Compound  Space group  Case  Method  Remark  Defect formation energy [eV]
Al3AsSb2  #115  neutral missing antimony atom (V_{Sb}) (site 3 of 3), vs. pure elements, 24 atoms/cell  MACE-MPA-0 (machine-learned potential)  -  3.0
WMoS2Se2  #156  neutral missing molybdenum atom (V_{Mo}) (next to 3 S and 3 Se), vs. pure elements, 36 atoms/cell  PBE+D3(BJ)  -  5.8
Mo2SeTe3  P3m1  neutral Se-on-Mo antisite (next to 3 Se and 3 Te), 24-atom cell, from the pure elements  vdW-DF-cx  doubtful: it includes the strain energy of another functional's geometry  4.1
In3P2As  #119  neutral missing arsenic atom (V_{As}), vs. pure elements, 30 atoms/cell  optB88-vdW  doubtful: it includes the strain energy of another functional's geometry  2.0
Cd5S2SeTe2  Cm  neutral Se-on-S antisite (site 1 of 2), 30-atom cell, from the pure elements  DFT (LDA)  -  0.2
Pt  -  neutral nitrogen interstitial defect (N_{i}), vs. pure elements, 27 atoms/cell  MACE-MPA-0 (machine-learned potential)  -  2.3
MoAl5  #182  neutral missing molybdenum atom (V_{Mo}), 48-site supercell, μ_Mo at the Mo-rich limit  DFT (r2SCAN)  doubtful  3.3
NaLiNb2O6  #146  neutral lithium interstitial (Li_{i}), vs. pure elements, 40 atoms/cell  SevenNet-l3i5+D3(BJ) (machine-learned potential)  -  -1.6
GeSi3O8  #65  neutral missing silicon atom (V_{Si}) (site 1 of 2), vs. pure elements, 24 atoms/cell  DFT (r2SCAN)  -  15.0
gray antimony (Sb)  -  neutral hydrogen interstitial defect (H_{i}), vs. pure elements, 32 atoms/cell  vdW-DF  doubtful: it includes the strain energy of another functional's geometry  1.4
CuCrSe2  R3m  neutral Se vacancy (6-fold site), 28-atom cell, from the pure elements  PET-OMat-S (machine-learned potential)  -  2.3
MgY  #187  neutral carbon interstitial defect (C_{i}), 24-site supercell, μ_Mg at the Mg-rich limit  MS2  doubtful: it includes the strain energy of another functional's geometry  -0.7
In4SbP3  #215  neutral missing indium atom (V_{In}), vs. pure elements, 32 atoms/cell  SevenNet-l3i5 (machine-learned potential)  -  1.9
Ga3Te2Se  -  neutral antisite gallium on the tellurium sublattice (Ga_{Te}) (site 1 of 4) in a sheet, vs. pure elements, 36 atoms/cell  DFT (PBEsol)  doubtful  2.1
cubic SrTiO3  -  neutral missing strontium atom (V_{Sr}), vs. pure elements, 40 atoms/cell  revPBE  doubtful: it includes the strain energy of another functional's geometry  8.3
GeBiSbTe4  #160  neutral antisite tellurium on the bismuth sublattice (Te_{Bi}), vs. pure elements, 28 atoms/cell  DFT (LDA)  doubtful: it includes the strain energy of another functional's geometry  1.1